Calculated properties

| Crystal | Space group | System | Method | Remark | Result |
|---|---|---|---|---|---|
| CdF2(111) | - | reaction Cd(NH3)* + 2 F* → Cd vacancy + CdF2(NH3)(g) at a top Cd atom (originally bonded to 7 F), 1.50 nm² cell | r2SCAN+rVV10 | not checked against measurements | desorption energy of the volatile etch product 5.03 eV |
| an As dangling bond (backed by two Ga and one Al) with added H near the interface of Al2O3 on As-terminated GaAs(001) | - | 1.0 Å into the GaAs from interface 2, the lower As-terminated (001) face of GaAs against Al2O3 | TASK | one site in one model; a metastable level in HSE06; a lower structure may be missing; a nearby site is lower; a lower state of another sort isn't counted; the same calculation in HSE06 missed its lab check | (+2/+1) charge transition level above the VBM of GaAs 0.65 eV |
| TiN(111) with a full NH adlayer extending the nitrogen sublattice | - | C atom (in C7H13N2Ti; bonded to H, 2 C and Ti; one of 5 alike) of the adsorbed product of the step N-Ti(C5H5)(NMe2)2* + NH3 → N-Ti(C5H5)(NH2)(NMe2)* + HNMe2 (earlier: TiCp(NMe2)3 binds at N-H and loses NMe2 as HNMe2), surface concentration Γ = 1.08 nm⁻² | r2SCAN on r2SCAN+rVV10 geometries | an idealized termination; the product may have lower forms; the hole is probably overscreened in this small cell; a charge-transfer final state, so the main line may lie higher | Bader atomic charge q(C) in the core-hole final state, hole charge counted -1.27 e; Bader electron gain ΔN of the adsorbate in response to core ionization (overestimates the transferred charge) 0.74 |
| m-zirconium dioxide | - | Hf-Ti pair (Hf_Zr–Ti_Zr), charge -1, spin 1/2, about C1 symmetry, nucleus: Ti with 7 O at 2.03 to 2.34 Å, part of the defect and with the most spin | PBEsol on HSE06 geometries | transition-metal guests' couplings missed their lab check; much of the isotropic part may be the PAW potential's error; the orbital term is left out, and may be large | A_iso(⁴⁷Ti) 31.3 MHz |
| aluminum antimonide (AlSb) | F4̄3m | recoiling Sb atom, 144-atom simulation box at 0 K, one trajectory at recoil energy 14.3 eV, 4 bonded Al neighbours, knock-on along [0.17 -1 0.01] at 48° to the direction towards one of them, Al atom 4.8 Å forward along the recoil axis and 1.8 Å off it | r2SCAN molecular dynamics | - | kinetic energy of the primary knock-on atom at 7.57 fs 13.73 eV; kinetic energy of the primary knock-on atom at 9.98 fs 13.34 eV; kinetic energy of the primary knock-on atom at 14.92 fs 12.35 eV; kinetic energy of the primary knock-on atom at 22.73 fs 10.66 eV; kinetic energy of the primary knock-on atom at 34.12 fs 8.70 eV; kinetic energy of the primary knock-on atom at 53.52 fs 6.36 eV |
| threefold-coordinated O with a dangling bond (bonded to three Hf) near the a-HfO₂/monolayer-WS₂ interface | - | 1.8 Å into the amorphous HfO2 from interface 1, total charge 0, reaction: O-H + H′2 → O-H′ + HH′ | HSE06+D3(BJ) | one path at one site in one model; an end point may not be fully relaxed; the path dips below its start; not checked against measurements | reaction energy, ΔE 0.00 eV |
| Si–N bond cleavage in the silicon oxynitride cluster model Si(OSiH₃)(NH₂)₂-NHSiH₃ by H₂F₃⁻ in aqueous solution | - | plus 3 explicit H2O, etchant conc. 1 M, proceeding associatively | ωB97M-V/C-PCM//B3LYP-D4 | this method missed its lab check | ΔGRC relative to isolated reactants (T = 25 °C) 30.2 kJ/mol; G(TS1) − G(separated reactants) for Si–F formation at 25 °C 45.3 kJ/mol; Gibbs free energy of the first intermediate (adduct) relative to the separated reactants at 25 °C -17.2 kJ/mol; Gibbs free energy of the second transition state (H transfer) relative to the separated reactants at 25 °C 2.8 kJ/mol; Gibbs free energy change from the separated reactants to the second intermediate, an adduct, at 25 °C -25.8 kJ/mol; G(TS3, Si-F forming) − G(separated reactants) at 25 °C 12.9 kJ/mol |
| amorphous oxide of In and Zn in the atomic ratio 2:1 | - | Zn atom (bonded to 4 O; to 5 O without the defect; 3.58 Å from the defect) at interstitial H (charge -1; as H on metal; nearest metals In at 2.0 Å, In at 2.1 Å, In at 2.8 Å, In at 3.0 Å and Zn at 3.0 Å) | LAK on r2SCAN geometries | such values missed their lab check; a learned potential made the glass; usually not the lowest form at this charge; includes a lasting rearrangement of the glass | ⁶⁷Zn NMR quadrupolar coupling parameter C_Q -24.1 MHz |
| loss of one H atom from adsorbed PH₂ to the Rh(100) surface, leaving PH* and H* | - | - | rev-vdW-DF2 | this method missed its lab check; the saddle is mainly another motion than the bond's breaking | activation energy from the adsorbed reactant 0.03 eV |
| α-cristobalite SiO₂(101) slab bearing 4.9 single silanols (≡Si-OH) per square nanometer of surface | - | band of the rock of CH3 bonded to C (mixed with the wag of CH2 bonded to C and Si; one mode per cell) at the reacting site after the step O-H* + Si(nPr)(OMe)3 → O-Si(nPr)(OMe)2* + MeOH, in-plane cell area of 1.6 nm² | r2SCAN+rVV10 | not checked against measurements; the product may have lower forms | per-cell infrared absorption intensity for light polarized normal to the surface 1.1 km/mol |
| amorphous-phase InGaZnO₄ | - | O atom (neighbours Ga at 1.77 Å (which has 4 O), Ga at 1.82 Å (4 O); 3.6 Å from the defect) at an O vacancy with one H 2.1 Å away (charge -1; as H on metal; the missing O was bonded to 1 Ga and 2 Zn; the metals nearest to the vacant site are Zn at 1.4 Å, Ga at 1.6 Å, Zn at 2.8 Å, Zn at 3.4 Å and Zn at 3.6 Å) | LAK on r2SCAN geometries | such values missed their lab check; a learned potential made the glass; metals trap two of the electrons, and in HSE06 such forms are almost never as stable as charge +1; the sign means little, as η is near 1 | C_Q(¹⁷O) -4.41 MHz; electric field gradient asymmetry parameter 0.88 |
| CoAl/ZrO₂/CoAl capacitor (polar Pca2_1 (001) film, (110) electrodes, short-circuited) | - | tFE = 8 cation layers, CoAl (CsCl type) strained to the FE, abrupt interfaces, single domain, P referenced to Fm-3m fluorite | LDA on r2SCAN+rVV10 geometries | not checked against measurements; the electrode is strained by up to 6.5%; sensitive to spin | through-thickness electric field in the film (positive along P, negative against it) 6.0 MV/cm |
| Zn diffusion along the coincidence interface of Cu(111) with Si-terminated 3C-SiC(111) | - | matched at 13:9 surface cells, rotated by 13.9°, SiC strained by -1.4% and -1.4% | RPBE | the same calculation in r2SCAN missed its lab check; an idealized interface | migration energy of the substitutional zinc–copper vacancy complex along [1̄01] 0.57 eV; migration energy of the substitutional zinc–copper vacancy complex along [12̄1] 0.57 eV |
| Ni(EtCp)2/AlH(CH₃)₂ thermal ALD of NiAl on Al-terminated NiAl(100) | - | doses: 10 Pa for 2 s then 100 Pa for 10 s, with 5 s purges | a mean-field microkinetic model on rev-vdW-DF2 (worse than guessing on published processes) | this model missed its lab check; the model has no sink for the precursor's carbon, so any that stays limits growth; saturation is unsure, as dense layers rebuild the surface; by-products leave only because the model's crowding weakens their binding; the cycles deposit an excess of the co-reactant's metal, with solid Al4C3 favoured; the co-reactant alone keeps depositing its own metal | net areal density of Al atoms added per cycle at 100 °C 670 atoms/nm²; net areal density of Ni atoms added per cycle at 100 °C 0.10 atoms/nm² |
| wurtzite gallium(III) nitride | - | Mn-Sc pair (Mn_Ga–Sc_Ga), charge 0, spin 2, about Cs symmetry, nucleus: Sc with 4 N at 2.05 to 2.09 Å, part of the defect, 3.17 Å from the atom with the most spin | DD-PBE0 on HSE06 geometries | not checked against measurements | ⁴⁵Sc quadrupolar coupling constant CQ -5.98 MHz |
| β-gallium(III) oxide | - | Be-S pair (Be_Ga–S_O), charge +1, at a 4-fold site of Ga and a 3-fold site of O, C1 symmetry, local vibrational mode: the only one | DFT (r2SCAN) | its lab check passed, but had no case like this; may lie within the host's longitudinal optical band | change in harmonic vibrational frequency on ¹⁸O labelling of one ¹⁶O lying 1.60 Å from the Be of the defect -7.3 cm⁻¹ |
| alpha-quartz GeO2 | P3121 | Al on Ge's site next to N on O's site, in its lowest form at each charge | hybrid DFT (HSE06) | not checked against measurements | relaxation volume of the defect with charge 0 10.2 Å3 |
| aqueous cleavage of the Si-Ge bond of Si(OH)-Ge at a corner of a ten-atom cage cut from silicon and capped with H, as on a (111) face, with Si elsewhere (a cluster model of SiGe) by water | - | direct mechanism in pure water, no adduct, 3 extra explicit H2O | r2SCAN-D4/SMD//B3LYP-D4 | this method missed its lab check | ΔGRC relative to isolated reactants (T = 25 °C) 9.6 kJ/mol; Gibbs free energy change from the separated reactants to the bond-cleaved intermediate bearing a new group on the central atom at 25 °C 70.2 kJ/mol; Gibbs free energy of the second transition state (H transfer) relative to the separated reactants at 25 °C 64.1 kJ/mol; ΔG of the product complex vs. separated reactants (25 °C) -36.0 kJ/mol |
| SiH3Cl adsorbed on Si-terminated PtSi(011) (axes b < a < c) precovered with 15.8 Si per nm² | - | 1.58 nm² cell | rev-vdW-DF2 | the search may have missed a lower arrangement of the layer | Si–H bond distance in the adsorbate 1.49 Å; Si–Cl bond distance in the adsorbate 2.08 Å |
| N2 adsorbed on bare rutile TiO2(110) | - | coverage 0.87 per nm², intact | r2SCAN+rVV10 | depends on the slab's thickness | binding energy to the surface (negative if bound) -0.38 eV |
| B diffusion along the Σ17 (530)[001] symmetric tilt grain boundary in bcc Mo | - | - | DFT (PBEsol) | the same calculation in r2SCAN missed its lab check | B_i migration barrier, [001] direction 2.50 eV; B_i migration barrier, [35̄0] direction 2.62 eV |
| zirconium diboride (ZrB₂) | P6/mmm | dissolved Pt, element-rich limits at μi = μi(pure element) or where a vacancy formation energy reaches zero, other compounds neglected | optB86b-vdW on r2SCAN geometries | not checked against measurements; may not be converged with the cell's size; this route is in doubt | activation energy for interstitial diffusion at equilibrium under Zr-rich conditions, referenced to the most stable site 9.43 eV; activation energy for interstitial diffusion at equilibrium under B-rich conditions, referenced to the most stable site 9.20 eV |
| short-circuited Rh(111)/Hf₀.₅Zr₀.₅O₂(111)/Rh(111) capacitor with the film in the ferroelectric Pca2_1 phase | - | 6 cation planes thick, ordered alloy, fcc Rh strained to fit the film, abrupt single-domain model, polarization counted from cubic fluorite, with 1/2 O removed and 1/2 F added for each outermost cation at its top interface, polarized away from the top interface | TASK on r2SCAN+rVV10 geometries | the same calculation in HSE06 missed its lab check | electron Schottky barrier height with polarization pointing away from the interface 2.11 eV; electron barrier height for polarization directed toward the interface 2.57 eV; hole Schottky barrier height with polarization pointing away from the interface 3.19 eV; p-type Schottky barrier with polarisation pointing towards the interface 2.72 eV |
| NbSi2 | P6222 | B trapped at a vacancy of Si, B next to 7 Si and 5 Nb | DFT (r2SCAN) | - | shortest B-Si interatomic distance 2.43 Å; shortest B-Nb interatomic distance 2.57 Å; B offset from the closest perfect-lattice Si position (a vacancy) 0.03 Å |